DFT results

When W$_2$Mo$_2$Re (space group I4/mmm, tetragonal) is calculated with PBEsol, the calculated density is 16.15 g cm⁻³, the formation energy with respect to competing phases is 58 meV per atom and the D(E$_F$) is 0.82 per eV per atom.

We ran r2SCAN on TiVW2 (space group Fm-3m) and found that its calculated density is 12.84 g cm⁻³, its formation energy with respect to competing phases is 111 meV per atom, its cohesive energy per atom is 6.28 eV atom⁻¹ and its D(E$_F$) is 1.14 per eV per atom.

When SiO$_2$ (space group Pna2$_1$, orthorhombic) is calculated with r2SCAN, the calculated density is 2.27 g cm⁻³, the formation energy with respect to competing phases is 6 meV per atom and the cohesive energy per atom is 6.46 eV atom⁻¹. Measurements on SiO2 (amorphous, fused quartz) find a density of 2200 kg/m³ (298 K). Measurements on SiO2 (phase not stated) find a cohesive energy of 1864.9 kJ/mol (298 K).

When Ti$_3$OsB$_4$ (space group Pmmm, orthorhombic) is calculated with r2SCAN, the calculated density is 7.80 g cm⁻³, the formation energy with respect to competing phases is 11 meV per atom, the cohesive energy per atom is 6.89 eV atom⁻¹ and the D(E$_F$) is 0.19 per eV per atom.